DFT results

1. amorphous In-Zn oxide (In:Zn = 2:1), In atom (with a share of the trapped electrons; neighbours O at 2.05, 2.18, 2.19 and 2.30 Å; nearest metal In at 2.83 Å; 2.03 Å from the defect) at an O vacancy (charge 0; the missing O was bonded to 3 In; nearest metals In at 1.6 Å, In at 2.0 Å, In at 2.3 Å, In at 3.6 Å and In at 3.6 Å): r2SCAN (remark: a learned potential made the glass; it may ionize in a larger cell) additional s electron count in the atom's sphere compared with its defect-free value 0.08
2. amorphous In-Ga-Zn oxide (In:Ga:Zn = 5:1:6), O atom (bonded to 1 In and 2 Zn; to 1 In and 3 Zn without the defect; 2.73 Å from the defect) at an O vacancy (charge +2; the missing O was bonded to 1 In, 1 Ga and 2 Zn; nearest metals In at 2.2 Å, Zn at 2.6 Å, Zn at 2.8 Å, Ga at 2.9 Å and Zn at 3.0 Å): LAK on r2SCAN geometries (remark: such values missed their lab check; a learned potential made the glass; the structure isn't a minimum in HSE06) NQCC C_Q for ¹⁷O 4.60 MHz
3. Ru(0001) with 4.0 Cl per nm² on its terrace, etch step *RuOCl2 + *Cl → RuOCl3(g) (the Ru is an adatom, and takes Cl from the terrace), 1.01 nm² cell: rev-vdW-DF2//r2SCAN+rVV10 (remark: not checked against measurements; the saddle may be that of another motion) forward activation energy 0.54 eV, reverse activation energy from the adsorbed products 0.13 eV
4. the gas-phase dissociative ionization e⁻ + AlMe(OH2) → Al(OH2)⁺ + CH3 + 2 e⁻: PBE0-D3(BJ)//ωB97X-D3(BJ) (remark: not checked against measurements) 0 K thermochemical threshold energy 8.07 eV
5. oxidative addition PtCl2(CO)2(g) + N2H4(g) → Pt(NH2)2Cl2(CO)2(g): ωB97X-D3(BJ) internuclear distance R(N–N) of the broken bond in the product structure 2.90 Å, N–N Mayer bond order in the product (cleaved bond) 0.00, length of the newly formed Pt–N bond in the product 2.00 Å, MBO of the newly formed Pt–N bond in the product 0.98, Hirshfeld (stockholder) charge of platinum in the product 0.55 e
6. the gas-phase ion-pair formation e⁻ + BHF → BH⁺ + F⁻ + e⁻: r2SCAN-D4//ωB97X-D3(BJ) (remark: not checked against measurements) 0 K thermochemical threshold energy 12.88 eV
7. Ti on Hf's site near the interface of amorphous HfO2 on amorphous SiO2, 0.4 Å into the amorphous HfO2 from interface 2, at a site bonded to 7 O, Fermi level at the VBM of amorphous HfO2, against hcp Ti and hcp Hf: HISS (remark: one site in one model; a hybrid's energy for a metal is a doubtful reference; not checked against measurements) ΔH_f (q = 0) 1.59 eV, ΔH_f (q = -2) 10.15 eV
8. *CH3NH → *CH3N + *H over Mo(321): optB88-vdW//rev-vdW-DF2 (remark: not checked against measurements) Δ_rE for separately adsorbed species -0.47 eV
9. substrate-free HfO2 film 5 cation layers thick, cut parallel to the (-111) plane of the monoclinic P21/c crystal, ε_∥ = -1.5% (biaxial), no surface passivation: r2SCAN+rVV10 (remark: not checked against measurements) effective coordination number (ECoN) of cation layer 1, counted from the surface (average of the two surfaces) 5.9, effective coordination number (ECoN) of cation layer 2, counted from the surface (average of the two surfaces) 6.8, effective coordination number (ECoN) of cation layer 3, counted from the surface (average of the two surfaces) 6.8
10. substitutional nitrogen impurity (N_O) in amorphous In-Ga-Zn-O of composition In:Ga:Zn = 3:2:1, charge -1, as a nitride ion, with N bonded to Ga at 1.89 Å, Zn at 1.91 Å, In at 2.14 Å, In at 2.24 Å: r2SCAN (remark: a learned potential made the glass) highest local vibrational mode frequency of the defect (harmonic, frozen host) 716 cm^-1, Bader charge q_Bader of that N -1.56 e
11. amorphous oxide with a metal composition of In:Ga:Zn = 2:1:1, In atom (neighbours O at 2.13, 2.16, 2.22, 2.24, 2.25, 2.28 and 2.45 Å; nearest metal Ga at 3.00 Å; 3.58 Å from the defect) at an O vacancy holding one H (charge 0; as H on metal; the missing O was bonded to 3 In and 1 Ga; nearest metals In at 1.8 Å, In at 2.4 Å, Ga at 2.5 Å, In at 3.5 Å and In at 3.6 Å): LAK on r2SCAN geometries (remark: a learned potential made the glass; this form is never the stable one in HSE06) s contribution to the local spin moment in the PAW sphere 0.002 electrons, atomic p spin population (PAW sphere) 0.002 electrons, l = 2 spin population in the atom's PAW augmentation sphere 0.001 electrons
12. amorphous Al2O3 with 7.2 OH per nm², reaction O-[C4H12NSi]* + HfCl4 → O-HfCl3* + [C4H12NSi]Cl at a full inhibitor layer of bis(dimethylamino)dimethylsilane (bound by SiMe2(NMe2)2 + H* → SiC4H12N* + C2H7N; 1.8 per nm²), less one molecule per cell,, 1.11 nm² cell, gas at 10 Pa: transition-state theory on rev-vdW-DF2//r2SCAN+rVV10 (remark: not checked against measurements; an unconfirmed saddle; one patch of a glass that a learned potential made; the slab has a lower form; with estimated vibrations) log10(r_net / s⁻¹) per site at 150 °C, competing reactions neglected -16.2, log10(r_net / s⁻¹) per site at 250 °C, competing reactions neglected -10.6, log10(r_net / s⁻¹) per site at 350 °C, competing reactions neglected -6.8